DFT results

At the PBEsol ΔSCF on r2SCAN+rVV10 geometries level, a surface Mo atom (bonded to 10 Mo, and to C of the adsorbate; 0.1 Å above the adsorbate-free surface's top heavy atom) beside intact adsorbed CF3 on pristine Mo(110) (coverage 0.89 per nm²) (remark: its lab check passed, but had no case like this) shows a binding energy of the Mo 3d5/2 photoemission line (zero at the Fermi level, calibrated using one measured line) of 227.62 eV and a Mo 3d5/2 binding energy shift relative to the substrate peak of -0.27 eV.